First-principles data

According to rVV10, Co3Si in P63/mmc (ε_[0001] = -1.2%, uniaxial) has a calculated energy gap of 0.0 eV. Measurements on unstrained Co3Si (phase not stated) find a band gap of 0 eV (metallic, no gap). According to MVS, BaAl2Se2Te2 in Cccm (+1% uniaxial strain along [100]) has a calculated energy gap of 2.9 eV.